We ran r2SCANh on Na2TiTeO6 (space group R3) and found that its enthalpy of formation is -2.1 eV per atom.
We ran PBE0 on rubidium hexafluorohafnate(IV) (space group #164) and found that its enthalpy of formation is -3.6 eV per atom.
When CoLiGe (space group #194) is calculated with r²SCAN, the enthalpy of formation is -0.1 eV per atom.
When GaNiLi2 (space group #216) is calculated with r²SCAN, the enthalpy of formation is -0.3 eV per atom.
We ran r²SCAN on BiLa2O3Br3 (space group #12) and found that its enthalpy of formation is -2.6 eV per atom.
We ran PBE on AlNaS2 (space group #33) and found that its enthalpy of formation is -1.2 eV per atom.
We ran r2SCAN+rVV10 on Ge2TeI2 (space group #166) and found that its enthalpy of formation is -0.2 eV per atom.
We ran r2SCAN+U on Mn3B2F12 (space group #5) and found that its enthalpy of formation is -3.0 eV per atom.
We ran r²SCAN on NaCuZnF6 (space group R-3) and found that its enthalpy of formation is -2.3 eV per atom.
We ran r²SCAN on Be(BF4)F (space group P212121) and found that its enthalpy of formation is -3.2 eV per atom.
When Mn2Cs3F9 (space group #5) is calculated with r2SCAN+U+rVV10, the enthalpy of formation is -3.0 eV per atom.
When cesium uranyl tetrachloride (space group #12) is calculated with r²SCAN, the enthalpy of formation is -2.6 eV per atom.